Task: estimate the DFT (r2SCAN) result for Hf2PdCu (P4/mmm, #123).
Answer: formation energy -0.36 eV atom⁻¹